crystal	space group	system	functional	remark	result
ZnAl$_2$SnN$_4$	#82	-	GGA-PBEsol	-	static dielectric constant ε$_0$ 10.3
PtPb$_3$SeTe$_3$	#160	-	SevenNet-l3i5 (machine-learned potential)	doubtful: it relaxed to a cell whose proportions differ from the given one's by over 8%	lowest optical phonon frequency at Γ (imaginary shown as negative) 23.12 1/cm
Ni$_3$Ge	#194	-1.2% uniaxial strain along [1-100]	r²SCAN	-	lowest optical phonon frequency at Γ (imaginary shown as negative) 51.78 1/cm
Cs2K2Cd4AsP3	Cm	-	r²SCAN	-	mass per unit volume 4.322 g/cm³; nearest-neighbor distance averaged over all atoms 2.938 Å; lattice constant a 22.87 Å; cell parameter along the b axis 4.452 Å; c-axis lattice parameter 7.706 Å; conventional unit cell angle β 109.7 deg